First-principles data

When La3Li (space group Pm-3m) is calculated with AM05, the K0 is 27 GPa.
When NaYSe2 (space group R-3m) is calculated with GGA-PBEsol, the K0 is 42 GPa.
When Zr2HfN3 (space group P-3m1) is calculated with SevenNet-0 (machine-learned potential), the K0 is 268 GPa.
We ran GGA-PBEsol on GaAlSb2 (space group P-4m2) and found that its K0 is 53 GPa.
We ran GGA-PBEsol on K4H3Br (space group Pm-3m) and found that its K0 is 15 GPa.
We ran PET-OMAD-S (machine-learned potential) on Heusler HfPd2Al (space group Fm-3m) (at 16 GPa) and found that its K0 is 230 GPa.
When In2ScNa3S6 (space group C2/m) is calculated with PET-OMAD-S (machine-learned potential), the K0 is 50 GPa.
We ran GGA-PBEsol on cubic boron monoarsenide (space group F-43m) ([001] axis strained uniaxially by +0.8%) and found that its K0 is 138 GPa. Measurements on unstrained BAs (cubic, F-43m) find a bulk modulus of 142 GPa (single crystal).